DFT results

With PBEsol, we obtain for a Sb_Sn center in kesterite Cu2ZnSnSe4 (1 in every 4 substituted) a substitution energy of 1.06 eV.
With PET-MAD-S 1.6 (machine-learned potential), we obtain for Pt substituting for Cu in CuHf2Sb3 in P-4m2 (1 in 4) a substitution energy of -1.33 eV.